| Crystal | Symmetry | Method | Bulk modulus B$_{0}$ [GPa] |
|---|---|---|---|
| Mo$_{9}$Se$_{11}$ | No. 176 | r2SCAN | 37 |
| CsCuHfTe3 | P21/m | r2SCAN | 26 |
| AgCuHgSnTe$_{4}$ | No. 82 | r2SCAN | 45 |
| RbMg(CO$_{3}$)F | No. 189 | r2SCAN | 71 |